When ordered Mg0.25Cd0.75Se0.25Te0.75 [P3m1] (-3.6% biaxial strain parallel to (0001), zero out-of-plane strain) is calculated with hybrid DFT (HSE06), the calculated band gap is 1.49 eV.
When Ag2Sn2Te3 [P21/c] is calculated with DFT (r2SCAN), the near-Fermi-level density of states (DOS, window half-width ≈ 0.4 eV) is 0.218 states/eV per atom.
When Be8CoIrAl2 [P-4m2] is calculated with TASK, the electron effective mass m* is 0.36 m_0.
We ran DFT (r2SCAN) on TaGe [Immm] and found that its formation energy per atom is -0.24 eV/atom.
As measured, Fe3Ge (Ni3Sn type (D019), P63/mmc) has a saturation moment per atom of 1.65 μB (extrapolated to 0 K). We ran DFT-PBEsol on D019 Fe3Ge [P63/mmc] (↑↓↑↓ spin order) and found that its total magnetic moment per atom is 0.00 μB per atom.
When K3CrO8 [I-42m] is calculated with PBEsol+SOC, the total magnetic moment per atom is 0.08 μB per atom.
We ran hybrid DFT (HSE06) on Pb5HgS6 [C2/m] (-1.6% biaxial strain in the (001) plane) and found that its calculated band gap is 1.07 eV.
When CsTaBr6 [R-3] is calculated with PET-MAD-S 1.6 (machine-learned potential), the elastic modulus C11 is 18.96 GPa, the elastic modulus C12 is 8.89 GPa, the elastic modulus C13 is 3.79 GPa, the elastic modulus C33 is 19.05 GPa and the elastic modulus C44 is 1.01 GPa.
We ran hybrid DFT (HSE06) on BaMgAuSi2 [I-4m2] and found that its calculated band gap is 0.00 eV.
We ran hybrid DFT (HSE06) on CaPbTe2 [P4/mmm] and found that its formation energy per atom is -1.15 eV/atom.
We ran DFT-PBEsol on Ba2ZrNbO6 [P4/mmm] and found that its mean atomic volume is 14.1 A^3/atom.
When Hf2NbTe6 [P-31c] is calculated with r2SCAN+D3(BJ), the near-Fermi-level density of states (DOS, window half-width ≈ 0.4 eV) is 0.512 states/eV per atom and the relative energy taking the P-31m atomic ordering with 67% unlike-species pairs as zero is 0.336 meV per atom.
We ran evGW@r2SCAN on ordered Ge0.2Si0.8C [P3m1] (cell parameters taken from SnSi4C5) and found that its calculated band gap is 2.71 eV.
When K2PdHg2Cl8 [C2/m] is calculated with DFT-PBEsol, the formation energy per atom is -1.06 eV/atom.
When Mg2Cd2TeSe3 [Pm] is calculated with WC, the hole effective mass (harmonic mean over directions) is 0.321 m_0.
When Cu4O3 [I41/amd] is calculated with DFT (r2SCAN), the total magnetic moment per atom is 0.28 μB per atom.